| Compound | Space group | Functional | Result |
|---|---|---|---|
| KCa2PuO6 | R3 | r²SCAN | electron density-of-states effective mass 28 m_0; effective density of states in the conduction band at 300 K 3.8e+21 cm^-3; CB1–CB2 separation within the CBM spin channel 0.00 eV; spin splitting between the conduction band edges 0.17 eV; hole effective mass 15 m_0; mdh* 7.0 m_0 |
| TlAgZrF6 | P312 | r²SCAN | electron density-of-states effective mass 0.78 m_0; effective density of states in the conduction band at 300 K 1.7e+19 cm^-3; E_CB2 − E_CB1 1.12 eV; mdh* 32 m_0; effective density of states in the valence band at 300 K 4.6e+21 cm^-3; ΔE(VB1–VB2) 0.00 eV |